Q: What does r²SCAN+SOC give for a neutral La antisite on the Sr site in SrLaTi2O6 (Pmn21, No. 31) (40-atom supercell)?
A: The density of states within about 0.4 eV of the Fermi level is 0.334 states/eV per atom.

Q: What does r2SCAN meta-GGA give for a (110) slab of Mg4La5Al (P4/mmm, No. 123) (thickness t = 10.9 Å)?
A: The surface energy is 0.8 J/m2.

Q: What does HISS give for neutral Xe at an interstitial site in Hf5IrGa2 (Fmmm, No. 69) (32-atom supercell)?
A: The density of states within about 0.4 eV of the Fermi level is 0.574 states/eV per atom.

Task: estimate the r²SCAN+rVV10 result for Al replacing Ni in L10 NiPt (P4/mmm, No. 123) (1 in every 16 substituted).
Answer: density of states within about 0.4 eV of the Fermi level 0.990 states/eV per atom, spin polarisation near the Fermi level -59.79 %, net spin moment of the cell 19.03 μB and largest spin moment on one atom 1.005 μB